First-principles data

When erbium(III) sulfide (Er₂S₃) (space group P2₁/m, monoclinic) is calculated with r²SCAN, the electron effective mass along the b axis is 0.40 m_e, the m_e* at 2° from the ab-plane normal is 0.91 m_e and the effective mass of electrons at an angle of 2° to the crystallographic a axis is 1.9 m_e.

When K₂Ga₂As₂O₇ (space group Imm2, orthorhombic) is calculated with r²SCAN, the electron effective mass along the b axis is 0.95 m_e, the electron mass parallel to the a-axis is 2.3 m_e and the effective mass of electrons along the crystallographic c axis is 6.5 m_e.